Calculated properties

MgPdSn4 [I4/mcm] | DFT-r2SCAN | cell volume per atom: 23.5 Å³ per atom
K2Mo2O3(O2)4·4H2O [P-1, #2] | r²SCAN shifted to the HSE06 gap | zero-frequency electronic refractive index: 1.73 | high-frequency dielectric constant: 3.01 | optical constant n at 589 nm: 1.77 | optical birefringence (λ → ∞): 0.052 | birefringence Δn at 589 nm: 0.057 | V-number: 26
Cu1 H4 N1 Se4 W1 [P1, #1] | r²SCAN+rVV10 | 5d-projected electron count per W site in the occupied bands: 4.4 | VBM-referenced center of mass of the occupied W 5d partial DOS: -3.22 eV | 4p-projected electron count per Se site in the occupied bands: 4.5 | VBM-referenced center of mass of the occupied Se 4p partial DOS: -2.71 eV
Ag2 Ba1 Ge1 S2 Se2 [C2, #5] | r²SCAN+rVV10 | average electron effective mass: 0.21 mₑ
Cr1 O4 Sn1 [C2/m, #12] | r²SCAN+U | mean Cr Bader volume: 7.1 Å^3 | mean Sn Bader volume: 9.6 Å^3 | mean O Bader volume: 12.1 Å^3
Na3LiNp2S6 [C2/m] | DFT-r2SCAN | main component V_zz of the EFG tensor at Li: 0.023 ×10²¹ V/m² | EFG asymmetry (Li): 0.07 | size of the Li NMR quadrupolar coupling C_Q: 0.022 MHz | highest NQR transition frequency for Li: 0.011 MHz
Ir2 Rh1 Sc3 Sn3 [P-62m, #189] | DFT-r2SCAN | minimum rhodium–tin bond distance d_min: 2.68 Å | minimum iridium–tin bond distance d_min: 2.76 Å | minimum scandium–iridium bond distance d_min: 2.87 Å
Ga1 Rb1 Sn1 Te3 [Cmcm, #63] | r²SCAN+rVV10 | density of states at the Fermi level with spin-orbit coupling: 0.06 per eV per atom
Ni1 Ti3 [Cmcm, #63] | DFT-r2SCAN | bare intraband plasma frequency ħω_p: 2.90 eV | lowest unscreened intraband plasma energy over electric-field directions: 2.36 eV | lowest volume plasmon energy E_p: 15.53 eV | Q_LSP (−ε′/ε″) at 633 nm: 0.07 | absorptance averaged over the solar spectrum in the opaque limit: 40 % | T_lum (film thickness 10 nm): 21 %
MnFeAs4 [P2/m] | DFT-r2SCAN | largest sphere-integrated spin magnetic moment: 3.01 Bohr magnetons
Eu1 Na1 O6 Ti2 [Pmn21, #31] | DFT-r2SCAN | average net Bader charge per Na atom: 0.89 e | average net Bader charge per Eu atom: 2.08 e | average net Bader charge per Ti atom: 2.34 e | average net Bader charge per O atom: -1.27 e
Co2 Ti3 Zr4 [C2/m, #12] | DFT-r2SCAN | 4d-projected electron count per Zr site in the occupied bands: 3.2 | centre of gravity of the occupied Zr 4d states with respect to the Fermi energy: -1.53 eV | 3d-projected electron count per Ti site in the occupied bands: 2.9 | centre of gravity of the occupied Ti 3d states with respect to the Fermi energy: -1.62 eV | 3d-projected electron count per Co site in the occupied bands: 7.9 | centre of gravity of the occupied Co 3d states with respect to the Fermi energy: -2.25 eV
NbPdAl [I4mm] | DFT-r2SCAN | bare intraband plasma frequency ħω_p: 4.23 eV | lowest unscreened intraband plasma energy over electric-field directions: 3.65 eV | lowest volume plasmon energy E_p: 16.77 eV | interband transition threshold: 0.33 eV | absorptance averaged over the solar spectrum in the opaque limit: 44 % | T_lum (film thickness 10 nm): 21 %
Ba1 In1 Nb1 O5 [C2/c, #15] | DFT-r2SCAN | average net Bader charge per Ba atom: 1.63 e | average net Bader charge per In atom: 1.88 e | average net Bader charge per Nb atom: 2.91 e | average net Bader charge per O atom: -1.28 e
Ba3Fe3TaSi2O14 [P321] | r²SCAN+U | spin splitting between the valence band edges: 0.23 eV | conduction band edge splitting ΔE_c between spin channels: 0.10 eV
Po3 Tl8 [C2/m, #12] | r²SCAN+rVV10 | mean Tl Bader volume: 29.9 Å^3 | mean Po Bader volume: 38.8 Å^3